Computed values

Task: estimate the DFT-PBE result for the (100) surface of Ta4NbC5 (space group C2/m) (9.1 Å film).
Answer: mean nearest-neighbour distance 2.112 angstrom, distance between the top and bottom atomic planes of the slab 7.903 angstrom and min. internuclear distance 2.037 angstrom

Q: What does PBE+D3(BJ) give for an isolated sheet of monoclinic BiSbSeTe2 (space group C2/m) (layer number N = 1)?
A: The mean nearest-neighbour distance is 2.984 angstrom, the thickness d from the bottommost to the topmost atom is 7.194 angstrom, the a is 4.215 angstrom and the cell parameter along the b axis is 7.315 angstrom.

Q: What does DFT-PBE give for the (0001) surface of InCu3O2 (space group R-3m) (9.8 Å film)?
A: The mean nearest-neighbour distance is 1.946 angstrom, the distance between the top and bottom atomic planes of the slab is 7.697 angstrom and the min. internuclear distance is 1.834 angstrom.

Task: estimate the DFT-PBE result for a (110)-oriented surface of orthorhombic GeSiO4 (space group C2221) (5.1 Å thick film).
Answer: mean nearest-neighbour distance 1.679 angstrom, distance between the top and bottom atomic planes of the slab 2.412 angstrom and min. internuclear distance 1.644 angstrom

Task: estimate the PBE+D3(BJ) result for an isolated sheet of orthorhombic WTe2 (space group Pmn21) (2-layer slab).
Answer: mean nearest-neighbour distance 2.742 angstrom, thickness d from the bottommost to the topmost atom 11.05 angstrom and avg. interlayer spacing 6.870 angstrom

Task: estimate the DFT-PBE result for a (11-20)-oriented surface of trigonal AuCuSn2 (space group P-3m1) (6.5 Å thick film).
Answer: mean nearest-neighbour distance 2.694 angstrom, distance between the top and bottom atomic planes of the slab 4.282 angstrom and min. internuclear distance 2.660 angstrom

Q: What does DFT-PBEsol give for a (100)-oriented surface of orthorhombic AgCuS (space group Cmcm) (7.8 Å thick film)?
A: The mean nearest-neighbour distance is 2.254 angstrom, the distance between the top and bottom atomic planes of the slab is 6.599 angstrom and the min. internuclear distance is 2.138 angstrom.

Task: estimate the PBE+D3(BJ) result for an isolated sheet of trigonal NbS2 (space group P-3m1) (4-layer slab).
Answer: mean nearest-neighbour distance 2.468 angstrom, thickness d from the bottommost to the topmost atom 20.34 angstrom and avg. interlayer spacing 5.741 angstrom

Task: estimate the PBE+D3(BJ) result for a sheet of MgIn2Se4 (space group R-3m) (2 layers).
Answer: mean nearest-neighbour distance 2.583 angstrom, thickness d from the bottommost to the topmost atom 23.39 angstrom and avg. interlayer spacing 13.20 angstrom

Task: estimate the DFT-PBE result for a (010)-oriented surface of monoclinic WMoGe2Si2 (space group Cm) (8.2 Å thick film).
Answer: mean nearest-neighbour distance 2.594 angstrom, distance between the top and bottom atomic planes of the slab 6.773 angstrom and min. internuclear distance 2.520 angstrom

Q: What does DFT (LDA) give for a (100)-oriented surface of tetragonal PdPt (space group P4/nmm) (6.9 Å thick film)?
A: The mean nearest-neighbour distance is 2.628 angstrom, the distance between the top and bottom atomic planes of the slab is 5.392 angstrom and the min. internuclear distance is 2.579 angstrom.

Task: estimate the DFT (LDA) result for a (100) slab of IrPtSi2 (thickness ≈ 7 Å, indices referred to the ordered cell, Co substituted for the outermost Ir).
Answer: mean nearest-neighbour distance 2.260 angstrom, thickness d from the bottommost to the topmost atom 5.002 angstrom and nearest-neighbour distance from a substitution site to the rest of the slab 2.164 angstrom

Q: What does DFT-PBEsol give for the (010) surface of HfZrO4 (space group P21/m) (7.2 Å film)?
A: The mean nearest-neighbour distance is 2.006 angstrom, the distance between the top and bottom atomic planes of the slab is 5.656 angstrom and the min. internuclear distance is 1.986 angstrom.

Task: estimate the DFT-PBEsol result for the (010) surface of TiPtCuAl3 (space group Amm2) (7.4 Å film).
Answer: mean nearest-neighbour distance 2.576 angstrom, distance between the top and bottom atomic planes of the slab 5.707 angstrom and min. internuclear distance 2.504 angstrom

Q: What does DFT-PBEsol give for a (11-20)-oriented surface of rhombohedral InGaN2 (space group R3m) (10.1 Å thick film)?
A: The mean nearest-neighbour distance is 1.960 angstrom, the distance between the top and bottom atomic planes of the slab is 8.817 angstrom and the min. internuclear distance is 1.859 angstrom.

Task: estimate the DFT-PBEsol result for a (100)-oriented surface of orthorhombic BiTaTe4 (space group Pmn21) (5.8 Å thick film).
Answer: mean nearest-neighbour distance 2.737 angstrom, distance between the top and bottom atomic planes of the slab 4.818 angstrom and min. internuclear distance 2.605 angstrom

Task: estimate the DFT-PBEsol result for a (100)-oriented surface of orthorhombic TiSiO4 (space group Cmmm) (6.2 Å thick film).
Answer: mean nearest-neighbour distance 1.754 angstrom, distance between the top and bottom atomic planes of the slab 5.905 angstrom and min. internuclear distance 1.652 angstrom

Task: estimate the DFT (LDA) result for a (100)-oriented surface of FeB-type TiSi (9.6 Å thick film).
Answer: mean nearest-neighbour distance 2.422 angstrom, distance between the top and bottom atomic planes of the slab 8.003 angstrom and min. internuclear distance 2.350 angstrom

Task: estimate the DFT-r2SCAN result for a (11-20)-oriented surface of trigonal AlGa2As3 (space group P3m1) (10.0 Å thick film).
Answer: mean nearest-neighbour distance 2.437 angstrom, distance between the top and bottom atomic planes of the slab 8.480 angstrom and min. internuclear distance 2.416 angstrom

Q: What does DFT-r2SCAN give for the (11-20) surface of MgS2 (space group R-3m) (4.0 Å film)?
A: The mean nearest-neighbour distance is 2.203 angstrom, the distance between the top and bottom atomic planes of the slab is 2.336 angstrom and the min. internuclear distance is 2.103 angstrom.

Task: estimate the DFT-PBE result for a (001)-oriented surface of rock-salt YSb (space group Fm-3m) (18.6 Å thick film).
Answer: mean nearest-neighbour distance 3.070 angstrom, distance between the top and bottom atomic planes of the slab 15.77 angstrom and min. internuclear distance 3.004 angstrom

Q: What does DFT-PBE give for a (010)-oriented surface of orthorhombic InGaAsP (space group Pmc21) (21.5 Å thick film)?
A: The mean nearest-neighbour distance is 2.472 angstrom, the distance between the top and bottom atomic planes of the slab is 19.50 angstrom and the min. internuclear distance is 2.389 angstrom.

Task: estimate the DFT-PBE result for a (10-10)-oriented surface of hexagonal YAuSn (space group P63mc) (16.3 Å thick film).
Answer: mean nearest-neighbour distance 2.877 angstrom, distance between the top and bottom atomic planes of the slab 15.27 angstrom and min. internuclear distance 2.804 angstrom

Q: What does DFT-PBEsol give for a (11-20)-oriented surface of delta-WN (space group P-6m2) (4.3 Å thick film)?
A: The mean nearest-neighbour distance is 2.095 angstrom, the distance between the top and bottom atomic planes of the slab is 2.677 angstrom and the min. internuclear distance is 2.070 angstrom.